Calculated properties

| Formula | Symmetry | System | Theory | Remark | ¹⁷⁷Hf Fermi contact hyperfine interaction [MHz] | Axial part (A∥ − A$_{iso}$)/2 of the ¹⁷⁷Hf hyperfine tensor [MHz] |
|---|---|---|---|---|---|---|
| HfO2 | Pca21 | La on Hf's site next to Mg on Hf's site, charge 0, spin 1/2, about C1 symmetry, nucleus: Hf with 7 O at 2.02 to 2.25 Å, 4.59 Å from the atom with the most spin | DD-PBE0 on HSE06 geometries | the electron may be partly the host's own; the isotropic part lacks core polarization | 4.86 | 1.39 |